Br1 Cl1 K2 O6 (space group R3m) (ε_[1-100] = +2.4%, uniaxial) was studied in PET-OMAD-S+D3(BJ) (machine-learned potential), where its volume equals 15.7 A^3/atom.
Al1 Co2 Ru1 (space group Fm-3m) was studied in DFT (LDA), where its volume equals 11.6 A^3/atom.
ZrVN2 (space group P4/mmm) was studied in DFT-PBEsol, where its volume equals 10.4 A^3/atom.
Within PET-OMat-S (machine-learned potential), CaMg4Y (space group P-6m2) is found to have a volume of 26.9 A^3/atom.